Calculated properties

When a free-standing (010) film of 2 cation layers cut from polar orthorhombic (Pmn21) HfO2 (indexed on a 3.4 × 5.1 × 3.8 Å cell, bare) is calculated with r2SCAN+rVV10 (remark: not checked against measurements), the d_1,2 (cation layers numbered from the surface, mean of both surfaces) is 2.465 Å.

When a free-standing (101) film of 6 cation layers cut from rutile (P42/mnm) TiO2 (2×1 cell, with 5 HF taken up on each face per 50 Å² cell) is calculated with r2SCAN+rVV10 (remark: not checked against measurements), the d_1,2 (cation layers numbered from the surface, mean of both surfaces) is 2.513 Å, the d_2,3 (cation layers numbered from the surface, mean of both surfaces) is 2.460 Å and the d_3,4 (cation layers numbered from the surface, mean of both surfaces) is 2.501 Å.

We ran r2SCAN+rVV10 on a free-standing (001) slab of polar orthorhombic (Pca21) Hf₀.₅Zr₀.₅O₂ with 3 cation layers ([001] polar axis, Hf and Zr on alternating atomic planes, coverage per 26 Å² of 1 OH⁻ (positive face) and 1 H⁺ (negative face)) (remark: not checked against measurements) and found that its cation sublattice layer spacing L1–L2 (L1 at the positive face of the polarization P) is 2.448 Å and its cation sublattice layer spacing L2–L3 (L1 at the positive face of the polarization P) is 2.477 Å.

When a free-standing (001) slab of polar orthorhombic (Pca21) ZrO₂ with 4 cation layers (c as the polar axis, unpassivated, surface polarity assigned as cleaved) is calculated with r2SCAN+rVV10 (remark: not checked against measurements; the film left that phase as it relaxed, and what it became depends on the search), the cation sublattice layer spacing L1–L2 (L1 at the positive face of the polarization P) is 2.671 Å, the cation sublattice layer spacing L2–L3 (L1 at the positive face of the polarization P) is 2.672 Å and the cation sublattice layer spacing L3–L4 (L1 at the positive face of the polarization P) is 2.672 Å.

We ran r2SCAN+rVV10 on free-standing Al₂O₃(100) (θ parent phase, C2/m, thickness of 6 cation layers) (clean surfaces, biaxial strain ε = +2%, indices of the 11.8 × 2.9 × 5.6 Å bulk cell) (remark: not checked against measurements) and found that its d_1,2 (cation layers numbered from the surface, mean of both surfaces) is 2.800 Å, its d_2,3 (cation layers numbered from the surface, mean of both surfaces) is 2.754 Å and its d_3,4 (cation layers numbered from the surface, mean of both surfaces) is 2.803 Å.